Calculations on PdPt3Ga2Al2 (P2_1, No. 4) with r²SCAN yield a magnetization M of 0.00 Bohr magnetons per atom.